- wurtzite GaN (space group P63mc), interstitial W, charge +2, spin 1, about Cs symmetry, nucleus: W with 4 N at 1.96 to 2.54 Å and 1 Ga at 2.38 Å, part of the defect and with the most spin: HSE06 (remark: transition-metal guests' couplings missed their lab check; much of the isotropic part may be the PAW potential's error; the PAW potential made test molecules' isotropic parts too large; the orbital term is left out, and may be large; the isotropic part lacks core polarization; in a test radical the isotropic part was over 25% off the all-electron value) ¹⁸³W A-tensor principal component with the smallest absolute value 116 MHz, ¹⁸³W hyperfine tensor principal value of intermediate magnitude 134 MHz, tungsten-183 hyperfine interaction tensor eigenvalue of greatest magnitude 167 MHz
- ordered Hf₀.₅Zr₀.₅O₂ (space group Pc, #7), tungsten–magnesium defect pair (W_Hf–Mg_Hf), polar orthorhombic phase, Hf and Zr in alternate (001) planes, charge -2, spin 1, about C1 symmetry, nucleus: W with 7 O at 2.02 to 2.29 Å, part of the defect and with the most spin: HSE06 (remark: transition-metal guests' couplings missed their lab check; much of the isotropic part may be the PAW potential's error; the PAW potential made test molecules' isotropic parts too large; the orbital term is left out, and may be large; the isotropic part lacks core polarization; in a test radical the isotropic part was over 25% off the all-electron value) ¹⁸³W A-tensor principal component with the smallest absolute value -163 MHz, ¹⁸³W hyperfine tensor principal value of intermediate magnitude -190 MHz, tungsten-183 hyperfine interaction tensor eigenvalue of greatest magnitude -194 MHz